{"compound": "orthorhombic Li4Pd", "space_group": "#71", "method": "PET-OMAD-S (machine-learned potential)", "remark": "without LO-TO splitting", "highest zone-center phonon frequency [cm⁻¹]": 440}